crystal & system & method & remark & transition level above valence band of Ge (0/-2) [eV] \\
\hline
near-interface Ge dangling bond (Ge_3 back-bonds) with added F, nitrided GeO$_2$ on Ge(001) & Ge side of interface 2, d = 0.9 Å & DFT-r2SCAN & one site in one model; one charge is only metastable; a lower structure may be missing; the same calculation in HSE06 missed its lab check & 1.30 \\